Simulation summary

## PdCo2 (P-3m1)
LDA (VWN) results
magnetic moment: 1.25 μB per atom

## ordered Mg0.5Zn0.5Te (R3m)
r2SCAN meta-GGA results
cell length a: 4.436 angstrom
lattice parameter c: 43.81 angstrom